Q: What does MACE-MPA-0 (machine-learned potential) give for Zr₅TiN₆ (space group P6̄)?
A: The isotropic aggregate V_S is 3.787 km s⁻¹ and the θ_D from elastic constants is 540.0 K.

Task: estimate the PBEsol result for a (001)-oriented slab of VRh (~13 Å thick, indexed on the ordered crystal's axes).
Answer: DOS within ~0.2 eV of E_F 0.986 states/eV per atom

Q: What does AM05 give for PuAl₃ (space group Pm3̄m) (remark: not the ground state)?
A: The DOS within ~0.4 eV of E_F is 1.640 states/eV per atom, the degree of spin polarisation around E_F is 69.90 % and the largest atomic spin magnetic moment is 4.959 μB.

Task: estimate the HSE06 result for a Sc₂S(101̄0) slab (space group P6₃/mmc) (14.8 Å thick layer).
Answer: calculated energy band gap 0.00 eV

Task: estimate the HSE12s result for a Zn₄O₃S(100) slab (space group I4̄2m) (7.2 Å thick layer).
Answer: calculated smallest direct gap 1.166 eV

Task: estimate the HSE06 result for a La₃PdGe₃(100) slab (space group Imm2) (10.6 Å thick layer).
Answer: workfunction 2.94 eV

Task: estimate the r²SCAN result for Mn substituting for Ti (3-fold site) in WTiC2 (space group P31m) (1 in 9).
Answer: substitution energy E_sub 1.51 eV

Q: What does PET-OMAD-S (machine-learned potential) give for a neutral tantalum vacancy defect (VTa) in TaNb₂WC₃ (space group R3m) (relative to the pure elements, supercell of 28 atoms)?
A: The defect formation enthalpy ΔH_f is 4.05 eV.